First-principles data

DFT-r2SCAN run on amorphous InGaZnO4 of low density (4.75 g/cm³), Zn atom (bonded to 3 O; 3.25 Å from the defect) at an O vacancy holding one H (charge +1; as H on metal; the missing O was bonded to 2 In and 1 Zn; nearest metals In at 1.7 Å, In at 2.4 Å, Ga at 3.1 Å, Zn at 3.3 Å and In at 3.6 Å) (remark: such values missed their lab check; a learned potential made the glass) finished: ⁶⁷Zn C_Q = 56.7 MHz, EFG tensor asymmetry = 0.34
r2SCAN+rVV10 run on amorphous SiO2 with 4.1 OH per nm², reaction O-H* + O-SiH2(NHtBu)* → (O)2SiH2* + tBuNH2 (later ligand exchange; following O-H* + SiH2(NHtBu)2 → O-SiH2(NHtBu)* + tBuNH2; the grafted Si is bonded to one O of the surface), 1.45 nm² cell (remark: not checked against measurements; one patch of a glass that a learned potential made) finished: reaction energy to the separated products at the best site found = 0.26 eV
DFT-PBEsol run on β-Si₃N₄(0001) (NH₂: 6.0 nm⁻², NH: 6.0 nm⁻²), band of the scissor of NH2 bonded to Si (5 modes per cell) at the reacting site before the step N-H* + Hf(NEtMe)4 → N-Hf(NEtMe)3* + HNEtMe, cell area 1.5 nm² (remark: not checked against measurements) finished: integrated IR absorption intensity per cell, polarised along the surface normal = 150 km/mol
ωB97M-V//ωB97X-D3(BJ) run on SiHCl₃ + SiF₂ → SiHF₂SiCl₃ (insertion, gas phase) finished: enthalpy change from reactants to products at 298 K = -98.6 kJ mol⁻¹, Gibbs free energy change for the reaction at 100 °C and 1 bar = -39.7 kJ mol⁻¹, Gibbs free energy change for the reaction at 200 °C and 1 bar = -23.1 kJ mol⁻¹, Gibbs free energy change for the reaction at 300 °C and 1 bar = -6.5 kJ mol⁻¹, Gibbs free energy change for the reaction at 400 °C and 1 bar = 10.1 kJ mol⁻¹
DFT-r2SCAN run on zircon-type HfSiO₄, oxygen vacancy, q = 0 (remark: such values missed their lab check, which had only other elements; the frozen core may make Hf's shifts 10 to 20% too large) finished: ΔE_B(Hf 4f) w.r.t. perfect bulk (initial-state approx., 1 atom, 2.1 Å from defect center) = 0.19 eV, ΔE_B(Hf 4f) w.r.t. perfect bulk (initial-state approx., 1 atom, 2.3 Å from defect center) = -0.12 eV
HSE06 (partly with r2SCAN force constants) + T-matrix and Boltzmann transport run on α-Al₂O₃, interstitial copper atom, q = +1, defect density 1×10²⁰ cm⁻³, without phonon-carrier scattering, orientational average (remark: the same calculation in r2SCAN missed its lab check on dopants that give free carriers; the defect's scattering is probably a little low) finished: phonon thermal conductivity at 200 K = 45.9 W/m-K, phonon thermal conductivity at 400 K = 21.1 W/m-K, phonon thermal conductivity at 600 K = 14.4 W/m-K
PBEsol + non-self-consistent spin-orbit coupling on rescaled r2SCAN geometries run on MoP [P6̄m2], free-standing 0.8 nm thick (0001) film, 5 atomic layers thick, Mo-terminated top and bottom, current in the [112̄0] direction at 300 K (remark: not checked against measurements; functionals differ widely on its moments) finished: ballistic-limit G/W (chemical potential shift Δμ = -0.2 eV) = 9.48 G₀/nm, ballistic-limit G/W (chemical potential shift Δμ = -0.1 eV) = 9.66 G₀/nm, ballistic-limit G/W (chemical potential shift Δμ = +0.1 eV) = 8.80 G₀/nm, ballistic-limit G/W (chemical potential shift Δμ = +0.2 eV) = 5.93 G₀/nm
r2SCAN-D4//ωB97X-D3(BJ) run on gas-phase ion-pair formation e⁻ + AlMe(nPr) → AlMe⁺ + nPr⁻ + e⁻ (remark: not checked against measurements) finished: thermochemical threshold at 0 K = 9.52 eV
RPBE-D3//r2SCAN+rVV10 run on H₂O on the clean SrO-terminated tetragonal SrTiO₃(001) surface, non-dissociative adsorption, θ = 0.83 nm⁻² (remark: the real surface's reconstruction is left out; at best metastable, as a reacted form is lower in r2SCAN+rVV10) finished: E_slab+ads − E_slab − E_ads,free = -0.90 eV
rev-vdW-DF2 run on MgCu2-type ScAl₂ finished: V/N = 18 Å³/atom
r2SCAN-D4//ωB97X-D3(BJ) run on gaseous AlPhCl2, name: dichloro(phenyl)aluminium (remark: not checked against measurements) finished: vertical IP = 9.37 eV, AIE = 9.07 eV, electron affinity (adiabatic) = 1.10 eV, first VDE of the corresponding monoanion = 2.16 eV
ωB97X-D3(BJ) run on transition state of the gas-phase reaction RuCp2 + Si(OH)3(Si(OH)3) → Ru(Si(OH)3)Cp + Si(OH)3(cyclo[CHCHCHCHCH]), singlet path, step 1 of 2; second reactant: a molecular model of an oxygen vacancy, which is an Si-Si bond; surface modeled: silica finished: r_Si–C (bond formed during the reaction) = 3.08 angstrom, MBO(Si–C) for the bond formed during the reaction = 0.04
DD-PBE0 run on substitutional N on the O site in amorphous In-Ga-O (In:Ga = 1:1), oxygen position formerly bound to one gallium (2.02 Å) and three indium atoms (2.09, 2.17, 2.33 Å) (remark: a learned potential made the glass; not checked against measurements, and a related check on crystals missed; one site in one model) finished: energy of reaction of ½N₂ with the oxygen vacancy of charge 0 to give a filled site of charge -1 (Fermi level at the bottom of the conduction band, negative if energetically favourable) = -0.58 eV, energy of reaction of ½N₂ with the oxygen vacancy of charge +2 to give a filled site of charge -1 (Fermi level at the bottom of the conduction band, negative if energetically favourable) = -2.84 eV
harmonic transition-state theory on optB88-vdW//rev-vdW-DF2 run on CH₃C(CH₃)NC* → CH₃C(CH₂)NC* + H* on Ni/Si-terminated NiSi(111) (remark: the same calculation in rev-vdW-DF2 missed its lab check on barriers) finished: log10 of the forward rate coefficient in s⁻¹ at 200 °C = -1.7, log10 of the forward rate coefficient in s⁻¹ at 300 °C = 0.8, log10 of the forward rate coefficient in s⁻¹ at 400 °C = 2.5
rev-vdW-DF2 run on F adatom on a bare Ni(100) slab, surface coverage 1.04 /nm² (remark: the same calculation in r2SCAN+rVV10 missed its lab check) finished: E_slab+ads − E_slab − E_ads,free = -4.19 eV, adsorption energy referenced to half a gas-phase F₂ molecule = -3.01 eV
transition-state theory on ωB97M-V//r2SCAN+rVV10 run on non-crystalline HfO₂ with 6.7 surface OH groups per square nanometer, reaction O-H* + HfCp(NMe2)3 → O-Hf(C5H5)(NMe2)2* + HNMe2 (HfCp(NMe2)3 = (cyclopentadienyl)tris(dimethylamido)hafnium) at a full inhibitor layer of acetic acid (bound by AcOH + OH* → C2H3O2* + H2O; 6.7 per nm²), less one molecule per cell,, 1.19 nm² supercell, gas pressure 10 Pa (remark: not checked against measurements; a surface atom is drawn up, over an unknown barrier; from a constrained structure, not a true saddle; one patch of a glass that a learned potential made; other bonds change too; the separated products may be too high; the top may be a constrained point on the way into the layer; with estimated vibrations) finished: log10 of the net turnover frequency in s⁻¹ at 150 °C, neglecting competing reactions = -27.7, log10 of the net turnover frequency in s⁻¹ at 250 °C, neglecting competing reactions = -23.8, log10 of the net turnover frequency in s⁻¹ at 350 °C, neglecting competing reactions = -21.1